{"formula": "NaCaAlF6", "sg": "P-6c2, no. 188", "case": "ion: Ca, by: vacancy, directions: 1", "xc": "r2SCAN (on a learned potential's structures, which DFT didn't relax again where its forces were small, with any size correction from that potential's own relaxations)", "migration barrier for Ca by vacancies [eV]": 1.19}